Computed values

cubic perovskite rubidium lead trichloride, at 0.5 GPa by PW91 => calculated E<sub>g</sub> 1.99 eV
TaAlPb<sub>2</sub>O<sub>6</sub> [P4/mmm, tetragonal], +1% biaxial strain in the (001) plane by GW (G0W0@PBE) => calculated E<sub>g</sub> 2.67 eV
Bi<sub>2</sub>Se [P-3m1, trigonal], +2.4% biaxial strain in the (10-10) plane, other dimensions held by PW91 => calculated E<sub>g</sub> 0.00 eV
Zn<sub>3</sub>Cd<sub>3</sub>SSe<sub>5</sub> [P3m1, trigonal] by r²SCAN+D3(BJ) => calculated E<sub>g</sub> 1.36 eV